Computed values

r2SCAN ΔSCF on r2SCAN+rVV10 geometries predicts that a surface Cu atom (bonded to 11 Cu, and to Al of the adsorbate; 1.1 Å below the adsorbate-free surface's top heavy atom) beside the adsorbed product of the step AlMe3 → AlMe2* + Me* on uncovered (110) face of copper (surface concentration Γ = 0.93 nm⁻²) (remark: its lab check passed, but had no case like this; the product may have lower forms) has a Cu 2p3/2 core-level binding energy relative to E$_F$ (calibrated against one experimental peak) of 932.95 eV, a Cu 2p3/2 BE shift from the substrate signal of 0.15 eV, an initial-state term of ΔE$_B$(Cu 2p3/2) relative to the substrate line of 0.25 eV and a core-hole screening contribution to the Cu 2p3/2 BE shift relative to the substrate signal of -0.10 eV.